Simulation summary

Crystal	Symmetry	Case	Functional	Remark	ΔΦ relative to the clean surface [eV]
Mo	Im-3m	foreign Pt atom on the (110) crystal face, stepped (5 4 -1) surface without reconstruction, 11.5 Å terraces, steps parallel to [1-11], one step-edge Mo replaced by Pt every 8.1 Å along the step	DFT (PBEsol)	converged only to about 0.04 eV	0.05
Cu	Fm-3m	solute Mg on the (111) surface, unreconstructed, with the A step (close-packed, with a square microfacet), on the vicinal (557) surface with terraces 12.4 Å wide, one Mg per 7.6 Å of step, with Mg in place of a step-edge Cu atom	DFT (PBEsol)	converged only to about 0.04 eV	-0.21